Computed values

rev-vdW-DF2 gives MnFeSe<sub>2</sub>F<sub>2</sub> (Pm) a density of states within about 0.4 eV of the Fermi energy of 0.832 states/eV per atom, a spin polarization ratio near the Fermi energy of -18.94 %, a highest spin magnetic moment among all atomic sites of 3.669 Bohr magnetons and a formation energy referenced to the P3m1 phases of MnSeF and FeSeF of 13.3 meV atom⁻¹.
GFN1-xTB (tight binding) predicts that a neutral Ti interstitial in MgTi4O8 (I-4m2) (26-atom cell) has a density of states within about 0.4 eV of the Fermi energy of 1.132 states/eV per atom.
DFT-PBEsol gives Zr<sub>3</sub>AlCN (P-3m1) a density of states within about 0.4 eV of the Fermi energy of 0.383 states/eV per atom.
DFT-r2SCAN predicts that the Co<sub>Zr</sub><sup>0</sup> defect in Sc<sub>2</sub>ZrCo<sub>3</sub> (P-3m1) (36-site supercell) has a density of states within about 0.4 eV of the Fermi energy of 0.415 states/eV per atom, a spin polarization ratio near the Fermi energy of 29.74 %, a total spin moment m<sub>s</sub> of the cell of 12.75 Bohr magnetons and a highest spin magnetic moment among all atomic sites of 2.204 Bohr magnetons.